Simulation summary

When a neutral Zn vacancy (next to 4 Ir and 8 Zn) in Ir2CuZn5 (I4/mmm) (32-atom cell, from the pure elements) is calculated with vdW-DF-C09 (remark: doubtful: it includes the strain energy of another functional's geometry), the formation energy is 1.68 eV.

We ran PBEsol on neutral H in an interstitial position (Hᵢ) in BeCdHg₆Se₈ (P4̄2m) (32-atom supercell, elemental reference states) and found that its formation energy is 0.95 eV.

We ran HSE06 on a neutral Cu self-interstitial (Cuᵢ) in AuCu₆Sn₅ (P6̄m2) (36-atom supercell, elemental reference states) (remark: doubtful: it includes the strain energy of another functional's geometry) and found that its formation energy is -0.85 eV.

When a neutral S-on-Pd antisite in UPd2S4 (C2/c) (28-atom cell, from the pure elements) is calculated with PBEsol, the formation energy is 1.26 eV.

When a neutral vacancy on the Sc sublattice (V_Sc) (site 4 of 6) in YSc₆InN₈ (R3m) (48-atom supercell, elemental reference states) is calculated with r2SCAN, the formation energy is 10.30 eV.

We ran PBEsol on a neutral Ti antisite on the Ge site (Ti_Ge) in Ti₂VGe₂ (P4/mbm) (30-atom supercell, elemental reference states) and found that its formation energy is 2.89 eV.

When a neutral vacancy on the In sublattice (V_In) (site 6 of 7) in In₇As₆Sb (P1) (28-atom supercell, elemental reference states) is calculated with PBEsol, the formation energy is 2.51 eV.

We ran PET-MAD-S 1.6 (machine-learned potential) on a neutral vacancy on the Ba sublattice (V_Ba) in BaAu₂GaSi (P4/nmm) (30-atom supercell, elemental reference states) and found that its formation energy is 3.72 eV.

We ran r²SCAN+D3(BJ) on a neutral Se vacancy (V_Se) (site 2 of 4) in Se (P2₁2₁2₁) (32-atom supercell, elemental reference states) and found that its formation energy is 0.18 eV.

We ran PBEsol on a neutral In vacancy (site 2 of 3) in CaAg6In6 (C2/m) (26-atom cell, from the pure elements) and found that its formation energy is 1.12 eV.

We ran PBEsol on a neutral vacancy on the Sr sublattice (V_Sr) (site 4 of 4) in Sr₇In₃O₂ (P2/m) (24-atom supercell, elemental reference states) and found that its formation energy is 1.30 eV.

We ran r2SCAN on a neutral vacancy on the Al sublattice (V_Al) (9-fold site) in Ir₂Cu₃Al₃ (P3m1) (32-atom supercell, elemental reference states) and found that its formation energy is 2.25 eV.

When a neutral vacancy on the Al sublattice (V_Al) (14-fold site) in NdFe₄Al₈ (I4/mmm) (26-atom supercell, elemental reference states) is calculated with r2SCAN (remark: doubtful: it includes the strain energy of another functional's geometry), the formation energy is 2.28 eV.

We ran SevenNet-l3i5 (machine-learned potential) on a neutral vacancy on the S sublattice (V_S) (next to 3 Cd and 1 Mg) in Mg₃Cd₃S₄Te₂ (Pm) (24-atom supercell, elemental reference states) and found that its formation energy is 2.55 eV.

We ran BLYP on a neutral Nb antisite on the Ti site (Nb_Ti) (site 2 of 4) in Ti₃NbC₂N₂ (Pm) (32-atom supercell, elemental reference states) (remark: doubtful: it includes the strain energy of another functional's geometry) and found that its formation energy is 1.48 eV.

When a neutral vanadium self-interstitial in NaSrVF₆ (P312) (27-atom supercell, elemental reference states) is calculated with r2SCAN, the formation energy is 0.85 eV.

We ran HSE06+D3(BJ) on a neutral S-on-Se antisite (site 2 of 7) in Ti2Pt2SSe7 (P3m1) (36-atom cell, from the pure elements) (remark: doubtful: it includes the strain energy of another functional's geometry) and found that its formation energy is -0.28 eV.

We ran SevenNet-l3i5 (machine-learned potential) on a neutral Ba self-interstitial (Baᵢ) in BaGd₂O₄ (Fd3̄m) (28-atom supercell, elemental reference states) (remark: doubtful: a label or description may not fit the structure that was computed) and found that its formation energy is 2.51 eV.

We ran HSE06 on a neutral Pd antisite on the Tl site (Pd_Tl) in YPdTl (P31m) (27-atom supercell, elemental reference states) (remark: doubtful: it includes the strain energy of another functional's geometry) and found that its formation energy is -0.24 eV.

When a neutral Ni antisite on the Cl site (Ni_Cl) in KNiRhCl₆ (P312) (27-atom supercell, elemental reference states) is calculated with PBEsol, the formation energy is 3.83 eV.

We ran r²SCAN+rVV10 on neutral O in an interstitial position (Oᵢ) in V₃Cr₅ (P4/mmm) (Cr-rich case, periodic cell with 32 atoms) and found that its formation energy is -1.41 eV.

We ran r²SCAN+D3(BJ)-ATM on a neutral Sc self-interstitial (Scᵢ) in Sc₆C₂PSe₃ (P1̄) (36-atom supercell, elemental reference states) and found that its formation energy is 4.29 eV.

We ran WC on neutral F in an interstitial position (Fᵢ) in Al₅NAs₄ (Cm) (30-atom supercell, elemental reference states) (remark: doubtful: it includes the strain energy of another functional's geometry) and found that its formation energy is -3.74 eV.

We ran LDA on a neutral vacancy on the In sublattice (V_In) (6-fold site) in MnSnIn₄S₈ (R3m) (28-atom supercell, elemental reference states) (remark: not the ground state; doubtful: it includes the strain energy of another functional's geometry) and found that its formation energy is 2.53 eV.